Task: estimate the DD-PBE0 on HSE06 geometries result for a carbon–titanium defect pair (C<sub>Si</sub>–Ti<sub>Si</sub>) in β-silicon nitride (space group #176) (charge -1, spin 1/2, about Cs symmetry, nucleus: Si with 4 N at 1.67 to 1.75 Å, 3.01 Å from the atom with the most spin, mean of 2 alike) (remark: the isotropic part lacks core polarization).
Answer: ²⁹Si isotropic hf coupling (A<sub>xx</sub> + A<sub>yy</sub> + A<sub>zz</sub>)/3 -17.6 MHz and anisotropic part b of the silicon-29 hyperfine interaction (where A∥ = a + 2b) -1.40 MHz

Q: What does PBEsol on HSE06 geometries give for an aluminum–gold defect pair (Al<sub>Si</sub>–Au<sub>Si</sub>) in c-silicon (charge 0, spin 1, about C3v symmetry, nucleus: Si with 4 Si at 2.36 to 2.37 Å, 5.78 Å from the atom with the most spin, mean of 3 alike) (remark: the ground state is unsure; the isotropic part lacks core polarization)?
A: The ²⁹Si isotropic hf coupling (A<sub>xx</sub> + A<sub>yy</sub> + A<sub>zz</sub>)/3 is -4.76 MHz and the anisotropic part b of the silicon-29 hyperfine interaction (where A∥ = a + 2b) is -1.37 MHz.

Task: estimate the PBEsol on HSE06 geometries result for manganese at the silicon position in zinc-blende silicon carbide (3C polytype, charge 0, spin 3/2, about Cs symmetry, nucleus: Si with 4 C at 1.85 to 1.89 Å, 3.13 Å from the atom with the most spin) (remark: the isotropic part lacks core polarization).
Answer: ²⁹Si isotropic hf coupling (A<sub>xx</sub> + A<sub>yy</sub> + A<sub>zz</sub>)/3 -10.5 MHz and anisotropic part b of the silicon-29 hyperfine interaction (where A∥ = a + 2b) -0.78 MHz

Q: What does hybrid DFT (HSE06) give for a lanthanum–vacancy defect pair (La<sub>Zr</sub>–V<sub>O</sub>) in zircon (ZrSiO<sub>4</sub>) (charge 0, spin 1/2, about Cs symmetry, nucleus: Si with 3 O at 1.61 to 1.62 Å, with the most spin) (remark: this charge is never the stable one; the isotropic part lacks core polarization)?
A: The ²⁹Si isotropic hf coupling (A<sub>xx</sub> + A<sub>yy</sub> + A<sub>zz</sub>)/3 is -524 MHz and the anisotropic part b of the silicon-29 hyperfine interaction (where A∥ = a + 2b) is -42.9 MHz.